Simulation summary

TaNi₂Al₅ (space group #139), pressure: 6 GPa; SCAN; density of states within about 0.2 eV of the Fermi level: 0.271 states/eV per atom